Crystal  Symmetry  Case  Method  Remark  Result
Sb2Te3  Immm  (100) slab, 4.3 Å film  PBEsol  -  average nearest-neighbor distance 2.789 angstrom; slab thickness between the outermost nuclei 5.744 angstrom; shortest interatomic distance 2.737 angstrom
cubic K2PtBr6  Fm-3m  (111) surface, 11.5 Å film  r2SCAN  -  surface formation energy 0.08 J/m²
MgPb2S2Se  C2/m  V_Pb^0, 30-atom cell  LDA  doubtful: the cell isn't fully relaxed  theoretical largest E_g near the Fermi energy 0.638 eV; theoretical HOMO-LUMO energy gap ΔE_HL 0.000 eV
CdZn2S3  P3m1  As substituting for S (next to 1 Cd and 3 Zn), 3.7% As  HSE06  -  theoretical largest E_g near the Fermi energy 1.619 eV; theoretical HOMO-LUMO energy gap ΔE_HL 0.574 eV; M_tot per cell 1 μ_B; largest local spin magnetic moment μ_spin 0.269 μ_B
GaAlP2  P3m1  V_Ga^0 (site 2 of 3), 36-atom cell, from the pure elements  LDA  doubtful  formation enthalpy 4.45 eV
InTe  P6_3/mmc  Cd_In, 1 in 16  r²SCAN+rVV10  doubtful: it includes the strain energy of another functional's geometry  substitution energy E_sub 0.55 eV
GaAlSb2  R3m  (11-20) slab, 8.7 Å film  PBEsol  -  E_vac − E_VBM 4.71 eV
Ta2NbN3  -  thin film exposing the (10-10) face, about 9 Å thick (on the ordered crystal's own axes)  PBEsol  -  lattice parameter a 2.895 angstrom; lattice constant b 5.184 angstrom; average nearest-neighbor distance 2.031 angstrom; thickness excluding van der Waals radii 8.060 angstrom
TaSi2  Fddd  (001) slab, 10.8 Å film  PBE  -  N(E) within ~0.2 eV of E_F 0.663 states/eV per atom
alpha-cristobalite-like CO2  P41212  (100) surface, 4.1 Å film  PBEsol  -  theoretical lowest direct band-gap energy E_dir 4.751 eV
cotunnite-type BaH2  -  (001) slab, 3.9 Å film  HSEsol  -  theoretical band-gap energy 3.32 eV
TiVO4  Cmmm  (010) slab, 6.5 Å film  BLYP  -  E_vac − E_VBM 4.82 eV